- tetragonal Ga3PtSr [I4mm]: r²SCAN+SOC (remark: doubtful: it includes the strain energy of another functional's geometry) enthalpy of formation -0.7 eV per atom
- orthorhombic ZnNi2Ca2(100) surface [Immm], thickness t = 8.2 Å: LDA density of states N(E) averaged over approximately EF ± 0.2 eV 0.576 states/eV per atom
- tetragonal CuPt2Hf [I4/mmm]: r²SCAN+SOC (remark: doubtful: it includes the strain energy of another functional's geometry) enthalpy of formation -0.9 eV per atom
- monoclinic Ir4Fe [C2/m]: PBEsol density of states N(E) averaged over approximately EF ± 0.4 eV 0.969 states/eV per atom, maximum atom-resolved spin moment 2.379 μ_B
- Sr3Fe2O7 [I4/mmm], H substituting for O (site 1 of 3), 1 in 28: r²SCAN+rVV10 density of states N(E) averaged over approximately EF ± 0.4 eV 0.110 states/eV per atom, total spin moment per cell 32.5 μ_B, maximum atom-resolved spin moment 3.489 μ_B
- tetragonal Ti2Ge(100) surface [P4/nmm], thickness t = 11.0 Å: HSEsol (remark: doubtful: it includes the strain energy of another functional's geometry) surface energy σ 2.4 J/m²
- tetragonal In2NbHf5 [I4/mmm]: SG4 density of states N(E) averaged over approximately EF ± 0.2 eV 0.872 states/eV per atom
- monoclinic GaCdAgTe2Se [Cc]: PET-OMat-S (machine-learned potential) compression modulus 40 GPa
- tetragonal ZnPd4Ba2As3 [P-4m2], neutral As-on-Pd antisite defect (site 1 of 3), 30-atom cell, μi = μi(pure element): rSCAN (remark: doubtful: it includes the strain energy of another functional's geometry) defect formation enthalpy ΔHf 1.3 eV
- monoclinic K2P2O5F2 [C2/c], neutral K vacancy, supercell size: 44 atoms: PBEsol+U theoretical max. energy gap near EF 5.335 eV, theoretical energy of the lowest unoccupied state relative to the highest occupied state 0.000 eV
- InGa3As3Sb [P3m1], Si substituting for As (next to 3 Ga and 1 In), 1 in 12: r2SCAN a-axis lattice constant 4.136 Å, unit cell dimension c 13.80 Å, average of the 4 shortest interatomic distances from the doping site 2.455 Å, relative change in volume per atom -0.799 %
- In5P4Sb [I-4m2]: LDA compression modulus 64 GPa
- tetragonal Pt8Zr(110) surface [I4/mmm], thickness t = 11.9 Å: HSE06 electron work function 5.4 eV
- monoclinic Pd8SbSe2(110) surface [C2/m], thickness t = 7.7 Å: PBEsol surface energy σ 1.2 J/m²
- monoclinic Rb5Cl4I(100) surface [C2/m], thickness t = 13.7 Å: r2SCAN theoretical smallest direct gap 3.957 eV
- tetragonal SnTaTi2 [P4/mmm]: PET-OMat-S (machine-learned potential) Hill shear modulus 57.69 GPa, Young's modulus E in the Hill approximation 150.3 GPa, single-crystal elastic constant C11 172.2 GPa, single-crystal elastic constant C12 122.6 GPa, single-crystal elastic constant C13 86.64 GPa, single-crystal elastic constant C33 207.7 GPa